intermetallic ErAu₄ (space group I4/m, No. 87) by DFT-r2SCAN → volume 19.0 Å^3/atom
HfPtPd2 (space group I4/mmm) by PET-OMat-S (machine-learned potential) → volume 16.3 Å^3/atom